Computed values

r²SCAN+rVV10 run on H-N-B-Si glass (31 at.% N, 22 at.% B and 15 at.% Si, balance H, density 2.492 g/cm³) (remark: a learned potential made the glass) finished: Young's modulus = 208 GPa, avg. bond length = 1.633 Å, formation energy per atom (E_form) = -0.552 eV per atom, calculated pressure = 8.2 GPa
r²SCAN+rVV10 run on Ti0.55Bi0.45O1.775 glass (remark: a learned potential made the glass) finished: mass per unit volume = 6.429 g/cm3, Young's modulus = 85.2 GPa, average cation coordination number = 5.64, avg. bond length = 2.125 Å, formation energy per atom (E_form) = -2.52 eV per atom
r²SCAN+rVV10 run on amorphous Ga57Ge23W20 oxide (remark: a learned potential made the glass) finished: mass per unit volume = 5.112 g/cm3, Young's modulus = 68.9 GPa, average cation coordination number = 4.60, avg. bond length = 1.854 Å, formation energy per atom (E_form) = -1.98 eV per atom
r²SCAN+rVV10 run on Si0.07Sb0.52Te0.25S0.16 glass (remark: a learned potential made the glass) finished: mass per unit volume = 5.255 g/cm3, Young's modulus = 23.1 GPa, average atomic coordination = 2.80, avg. bond length = 2.734 Å, formation energy per atom (E_form) = -0.0647 eV per atom
r2SCAN run on Si–B–C–N glass (5 at.% Si, 51 at.% B, 29 at.% C and 15 at.% N, density 2.797 g/cm³) (remark: a learned potential made the glass) finished: static relative permittivity = 11.8
r²SCAN+rVV10 run on Ti0.73Bi0.19W0.08O1.985 glass (remark: a learned potential made the glass) finished: mass per unit volume = 5.395 g/cm3, Young's modulus = 93.7 GPa, average cation coordination number = 5.70, avg. bond length = 2.024 Å, formation energy per atom (E_form) = -2.89 eV per atom
r²SCAN+D3 run on Ge0.36Si0.19S0.45 glass (remark: a learned potential made the glass) finished: formation energy per atom (ΔE_f) = -0.240 eV per atom
r²SCAN+rVV10 run on amorphous Si64Mg36 oxynitride with 20% N (remark: a learned potential made the glass) finished: mass per unit volume = 2.791 g/cm3, Young's modulus = 121 GPa, average cation coordination number = 4.32, avg. bond length = 1.817 Å, formation energy per atom (E_form) = -2.57 eV per atom